Simulation summary

Within transition-state theory on HSE06-D3(BJ)//r2SCAN+rVV10 (no better than guessing on published processes), the initial uptake of (ethylcyclopentadienyl)(pyrrolyl)ruthenium with no inhibitor on native tungsten oxide, modeled as amorphous WO3 with 4.1 OH groups per nm², relative to amorphous SiO2 with 4.1 OH groups per nm² (10 Pa precursor partial pressure) (remark: r2SCAN+rVV10 missed its lab check on sticking probabilities; first steps on ideal surfaces, not a film's selectivity; one patch of a glass that a learned potential made; the slab has a lower form; this approach missed its lab check on selectivity; uptake on SiO2 is rough) is found to have a log10(rate on oxidised W / rate on SiO2) at 350 °C of 4.4.

An In atom (neighbours O at 2.07, 2.08, 2.14, 2.17, 2.28 and 2.35 Å; nearest metal Zn at 2.90 Å; 3.81 Å from the defect) at interstitial H (charge 0; as H on metal; nearest metals Zn at 1.8 Å, In at 2.2 Å, In at 3.0 Å, Zn at 3.1 Å and Zn at 3.3 Å) in low-density non-crystalline InGaZnO4 (mass density 5.53 g/cm³) was studied in HSE06 on r2SCAN geometries (remark: a learned potential made the glass; the structure isn't a minimum in HSE06; this method's Ga and In couplings were 30 to 70% too small in two measured radicals; the isotropic part lacks core polarization; this form is never the stable one in HSE06), where its ¹¹⁵In isotropic hyperfine coupling constant equals -56.1 MHz, its ¹¹⁵In A-tensor principal value (smallest by absolute value) equals -53.9 MHz, its ¹¹⁵In HFCC (intermediate-magnitude principal component) equals -57.0 MHz and its principal ¹¹⁵In hyperfine coupling constant of greatest magnitude equals -57.4 MHz.

Within PBE0-D3(BJ)/SMD//B3LYP-D4, H3PO4-assisted hydrolysis of the Si–N bond in the silicon nitride cluster model Si(NHSiH3)F2-NHSiH3 in aqueous solution (plus 3 explicit H2O, etchant conc. 1 M, proceeding associatively) (remark: this method missed its lab check; in ωB97M-V/SMD it lies below a neighboring minimum, so is no barrier from that side) is found to have a G(TS5) − G(separated reactants) for H transfer at 25 °C of -25.2 kJ/mol.

Within optB86b-vdW on r2SCAN geometries, vacancy-mediated migration of Ni in titanium aluminum nitride TiAlN2 [#141] (ordered compound, not a random alloy, X_N–V_N pair (X = migrating atom)) (remark: the same calculation in r2SCAN missed its lab check; diffusion in real samples may be far faster) is found to have an equilibrium-vacancy diffusion activation energy with the chemical potential set by N2 of 6.56 eV.